Simulation summary

LuNi₄Sn (F-43m), r2SCAN structure | PBEsol | ρ₀λ product (constant mean free path approximation): 15.8 ×10⁻¹⁶ Ω m²
AlCl₃ on the Si(100)-(2×1):Br surface, one Br on every dimer atom, coverage 0.85 per nm², intact | ωB97M-V//r²SCAN+rVV10 (remark: not checked against measurements) | adsorption energy using one-half the total energy of free Al₂Cl₆ as the zero: 0.13 eV
amorphous InGaZnO4 of low density (5.53 g/cm³), O atom (bonded to 2 In and 1 Zn; 3.43 Å from the defect) at an O vacancy (charge 0; the missing O was bonded to 1 In, 2 Ga and 1 Zn; nearest metals Zn at 1.5 Å, Ga at 1.7 Å, Ga at 2.3 Å, In at 2.4 Å and Ga at 3.7 Å) | r²SCAN (remark: such values missed their lab check; a learned potential made the glass) | ¹⁷O quadrupole coupling constant (C_Q): 5.04 MHz | quadrupolar asymmetry parameter η_Q: 0.70
RuSi(110) (CsCl type, Ru/Si-terminated): cyclo[C(CH₂CH₃)(SiCl)CHCHCHCH]* → cyclo[C(CH₂CH₃)(Si)CHCHCHCH]* + Cl* | harmonic transition-state theory on r²SCAN+rVV10//rev-vdW-DF2 (remark: the same calculation in rev-vdW-DF2 missed its lab check on barriers) | lg(k_fwd/s⁻¹) at 200 °C: 1.7 | lg(k_fwd/s⁻¹) at 300 °C: 3.6 | lg(k_fwd/s⁻¹) at 400 °C: 5.0 | common logarithm of the rate constant of the back reaction in s⁻¹ per site, at 300 °C and unit coverages: 9.7